Computed values

HSE06 gives monoclinic K2Zn2O3 (P2_1/c) a complexity factor of the electrons in HSE06 of 1, an electron mass in HSE06, in the lightest direction of 0.31 mₑ, an electron mass in HSE06, in the heaviest direction of 0.35 mₑ, an assured complexity factor of the electrons in HSE06 of 0.97, an assured density-of-states mass of the electrons in HSE06 of 0.31 mₑ and a least vertical distance from the electrons' band to the next, near its edge, in HSE06, up to 5 eV of 3.86 eV.

HSE06 predicts that cubic MgMo2O4 (Fd-3m) (remark: without spin-orbit coupling) has a complexity factor of the electrons in HSE06 of 1.1, an electron mass in HSE06, in the lightest direction of 3.77 mₑ, an electron mass in HSE06, in the heaviest direction of 3.77 mₑ, a least vertical distance from the electrons' band to the next, near its edge, in HSE06 of 0.19 eV, an assured complexity factor of the electrons in HSE06 of 1.1 and an assured density-of-states mass of the electrons in HSE06 of 3.62 mₑ.

HSE06 gives tetragonal Zn5In2Te8 (I-4m2) a complexity factor of the electrons in HSE06 of 1.1, an electron mass in HSE06, in the lightest direction of 0.17 mₑ, an electron mass in HSE06, in the heaviest direction of 0.18 mₑ, a least vertical distance from the electrons' band to the next, near its edge, in HSE06 of 0.02 eV, an assured complexity factor of the electrons in HSE06 of 1.1 and an assured density-of-states mass of the electrons in HSE06 of 0.18 mₑ.

HSE06 predicts that hexagonal KZnP (P6_3/mmc) has a complexity factor of the electrons in HSE06 of 0.9, an electron mass in HSE06, in the lightest direction of 0.21 mₑ, an electron mass in HSE06, in the heaviest direction of 0.24 mₑ, a least vertical distance from the electrons' band to the next, near its edge, in HSE06 of 0.84 eV, an assured complexity factor of the electrons in HSE06 of 0.93 and an assured density-of-states mass of the electrons in HSE06 of 0.21 mₑ.